Computed values

Q: What does PBEsol on HSE06 geometries give for scandium at the zirconium position adjacent to nitrogen at the oxygen position (Sc_{Zr}–N_{O}) in monoclinic ZrO2 (charge +1, spin 1/2, on the O site with 3 Zr at a mean 2.09 Å, about C1 symmetry, nucleus: Zr with 7 O at 2.08 to 2.28 Å, 3.14 Å from the atom with the most spin) (remark: the isotropic part lacks core polarization)?
A: The axial ⁹¹Zr hyperfine coupling b (A∥ = a + 2b) is -2.24 MHz.